DFT results

Within HSE06 on r2SCAN geometries, an H atom (neighbours Ga at 1.72 Å (which has 3 O), In at 1.91 Å (4 O); nearest O at 2.51 and 2.55 Å; H at 2.27 Å) at an O vacancy holding two H (charge 0; as two H on metals; the missing O was bonded to 2 In, 1 Ga and 1 Zn; nearest metals Ga at 1.7 Å, Zn at 2.0 Å, In at 2.2 Å, In at 2.6 Å and Zn at 3.3 Å) in amorphous InGaZnO4 quenched at 3 K/ps (remark: such values missed their lab check, which had only other elements; a learned potential made the glass) is found to have a ²H quadrupole coupling constant C_Q of 0.053 MHz and an EFG tensor asymmetry of 0.53.